Simulation summary

compound & space group & case & functional & remark & typical nearest-neighbor distance d(Cl–Cl) [angstrom] & typical distance d(Cl–Cu) to the closest Cu atom [angstrom] & typical nearest-neighbor distance d(Cu–Cu) [angstrom] \\
\hline
Cu & Fm-3m, No. 225 & random distribution of Cl on the Cu sublattice, defect-to-lattice-site ratio 12.0:100 & PBEsol & the lattice partly rebuilt itself on relaxing; a cell changed shape, which a film might not allow & 3.11 & 2.29 & 2.43 \\